Computed values

RPBE predicts that a (11-20)-oriented ordered ZnS₀.₆Se₀.₄ surface (space group R3m, no. 160) (film 5.9 angstroms in thickness) (remark: doubtful: it includes the strain energy of another functional's geometry) has a surface energy of 0.33 J m⁻².
DFT-PBE gives Ga_Al in TaOs₂Al (space group Fm-3m, no. 225) (1 out of 8) (remark: doubtful: it includes the strain energy of another functional's geometry) a substitutional energy of 1.03 eV.
DFT-PBEsol predicts that Ru₃Pt (space group Imm2, no. 44) has a heat of formation of 0.05 eV/atom.
revPBE predicts that HfSnSi₂O₈ (space group I-4m2, no. 119) has a calculated largest energy gap near the Fermi level of 2.719 eV and a calculated gap between the highest occupied and lowest unoccupied levels of 2.719 eV.
DFT-PBE predicts that a two-dimensional (2D) nanosheet of SnGe₂Sb₆Te₁₂ has an ionization energy of 4.89 eV.
DFT-PBEsol gives SnGe₂O₆ (space group C2, no. 5) a conduction-band effective mass of 0.38 m_0.
LAK predicts that ZrAl3 (space group C2/m) has a N(E) within ~0.4 eV of EF of 0.239 states/eV per atom.
DFT-PBE predicts that neutral Se_Ge (site 1 of 2) in a sheet of GeAsSe (24-atom simulation cell, with respect to the elemental phases) has a formation energy of 1.91 eV.